Simulation summary

SnNi2As (Pmmn, No. 59), Ge replacing Sn (GeSn), substitution level 1/8
functional: N12
substitution energy E_sub: 0.2 eV

americium(III) chloride (P63/m, No. 176)
functional: HSE03
net spin moment: 1.5 μB/atom

CuFeO3 (0001) surface (R-3, No. 148), thickness t = 4.5 Å
functional: GGA-PBEsol
remark: not the ground state
surface energy γ: 0.5 J m⁻²

Ta5Nb6Pd (Immm), neutral Ta vacancy (site 2 of 3), 24-atom cell
functional: HSEsol
near-Fermi-level density of states (DOS, window half-width ≈ 0.4 eV): 0.829 states/eV per atom